## cyclo[C(CH2CH3)(SiCl)CHCHCHCH]_ads → cyclo[C(CH2CH3)(Si)CHCHCHCH]_ads + Cl_ads at the Ni/Si-terminated NiSi(111) surface
harmonic transition-state theory on RPBE//rev-vdW-DF2 results
remark: the surface itself rearranges; the barrier may be too low, as DFT didn't follow the whole path
log₁₀ of the forward rate constant kf (s⁻¹) at 200 °C: 5.6
log₁₀ of the forward rate constant kf (s⁻¹) at 300 °C: 6.8
log₁₀ of the forward rate constant kf (s⁻¹) at 400 °C: 7.7
log10(k_rev/s⁻¹) at 300 °C, per site at unit coverages: 3.5

## 2H-WSe2, B substituting for Se, Δμi = 0 for all elements, relative to the elemental phases
r²SCAN+rVV10 with HSE06 band edges results
remark: not checked against measurements
E_form (EF at midgap): 3.07 eV
favored charge state for the Fermi level at the gap center: -1 e

## rutile TiO2 with 1 Al for Ti and 1 Ta for Ti in 8 formula units, lowest arrangement found, (101) film clamped to the lattice of SnO2, space group P1
r²SCAN+rVV10 results
remark: not checked against measurements; for one orientation of the dopants
strain-induced energy change ΔE from the zero-stress state: 121.8 meV per formula unit
in-plane stress (σxx + σyy)/2 (tensile positive): 12.2 GPa
basal-parameter misfit strain imposed on the film plane (+ tensile, − compressive): 3.64 %
in-plane film strain due to the mismatch in c (positive if tensile): 8.25 %

## a-SiO2 slab with 4.1 surface OH per nm², HfCl4 adsorbed on a full inhibitor layer of (3-aminopropyl)triethoxysilane (bound by APTES + H* → SiC7H18NO2* + C2H6O; 1.4 per nm²), 1.45 nm² surface unit cell, gas-phase pressure of 10 Pa
transition-state theory on HSE06-D3(BJ)//r²SCAN+rVV10 results
remark: not checked against measurements; one patch of a glass that a learned potential made; the slab has a lower form; with estimated vibrations
log10(θ) at adsorption-desorption equilibrium for the intact molecule, 250 °C, reactions ignored: -5.4

## dissociation of adsorbed N2H4 into 2 adsorbed NH2 on Ir(111) with 7.8 preadsorbed NH per nm², in-plane cell area 1.03 nm²
harmonic transition-state theory on rev-vdW-DF2 results
remark: this method missed its lab check on clean surfaces' barriers; the layer rearranges into a higher form than its reference, and a lower one may exist; the barrier may be too high, as the path starts above the reactants' lowest state
log₁₀ of the forward rate constant kf (s⁻¹) at 200 °C: 7.1
log₁₀ of the forward rate constant kf (s⁻¹) at 300 °C: 8.0
log₁₀ of the forward rate constant kf (s⁻¹) at 400 °C: 8.6

## alpha-Al2O3 [R-3c], interstitial Rh, net spin 1 μB at charge +2 and 2 μB at charge +1
r²SCAN + one-dimensional multiphonon theory with HSE06 coupling results
remark: the carrier changes its orbital on the way; other routes probably dominate; depends on where the coupling is taken; such values missed their lab check badly, and real capture can be far faster
direct non-radiative multiphonon capture cross-section for electrons at 300 K, defect initially in charge state +2: 2.1e-24 cm²

## aqueous-phase conversion of H3PO4 and Ti(OH)3(NHTi(OH)3) to Ti(OH)3(OP(O)(OH)2) and Ti(OH)3(NH2), 1 mol dm⁻³ in pure water, undissociated forms, no explicit solvent
LC-ωPBE-D3(BJ)/SMD//B3LYP-D4 results
remark: checked against only a few measurements
reaction free energy at 25 °C: -88.7 kJ mol⁻¹

## gas-phase reaction Ga(thd) → Ga + thd, thd: 2,2,6,6-tetramethyl-3,5-heptanedionato
a collision-limit estimate on PBE0-D3(BJ) results
remark: not checked against measurements
common logarithm of an upper bound on the high-pressure-limit rate constant in s⁻¹ at 200 °C: -28.3
common logarithm of an upper bound on the high-pressure-limit rate constant in s⁻¹ at 300 °C: -20.2
common logarithm of an upper bound on the high-pressure-limit rate constant in s⁻¹ at 400 °C: -14.5

## amorphous In2O3, O atom (bonded to 3 In; 3.78 Å from the defect) at interstitial H (charge +1; as a hydroxyl; nearest metals In at 2.6 Å, In at 2.8 Å, In at 2.9 Å, In at 3.2 Å and In at 3.3 Å)
r2SCAN results
remark: not checked against measurements; a learned potential made the glass; without the cell's charged background, about 0.2 eV higher per unit of positive charge; with the core hole its sign may differ
ΔEB(O 1s, initial state) with respect to the pristine-film O average: -0.25 eV
O 1s binding energy shift in the initial-state approximation, relative to the same atom without the defect: 0.31 eV

## Ti(CH3CH(CH3)O)3N adsorbed on N/Ti-terminated TiN(100)
optB88-vdW//rev-vdW-DF2 results
remark: the same calculation in rev-vdW-DF2 missed its lab check
formation energy (reference states: Ti(s), CH4(g), H2O(g), NH3(g), H2(g)): -0.57 eV

## Si2* cracking to 2 atomic Si* on a RhAl(110) slab with an Al/Rh mixed termination
RPBE//rev-vdW-DF2 results
remark: not checked against measurements; an adsorbate's atoms are at most weakly bonded to each other
reaction energy E_rxn, non-interacting separate adsorbates: -0.02 eV

## gas-phase ion-pair formation e⁻ + Ge2 → Ge⁺ + Ge⁻ + e⁻, parent molecule: digermanium
PBE0-D3(BJ)//ωB97X-D3(BJ) results
remark: not checked against measurements
thermochemical threshold Eth(0 K): 9.35 eV